First-principles data

With PBE0-D3(BJ)/SMD//B3LYP-D4, we obtain for Ge-O bond cleavage in Ge(OH)3-OGe(OH)3 by (COOH)2(aq), with Ge(OH)3-OGe(OH)3 as a model cluster for GeO2 (3 further explicit waters, etchant at 1 mol/L, associative path) (remark: this method missed its lab check; the change with temperature is unreliable) a log10 of the per-bond transition state theory rate in s⁻¹ at 80 °C in 1 M etchant of 3.5.
Calculations on pure-water hydrolysis of Si-O in Si(CF3)(OH)2-OSiH3, a cluster model of a low-κ film or a silane monolayer (3 further explicit waters, in pure water, associative path) with r²SCAN-D4/SMD//B3LYP-D4 (remark: this method missed its lab check; the change with temperature is unreliable) yield a log10(k_Eyring/s⁻¹) per bond at 80 °C in pure water of 5.7 and a log10(k_Eyring/s⁻¹) per bond at 160 °C in pure water of 5.4.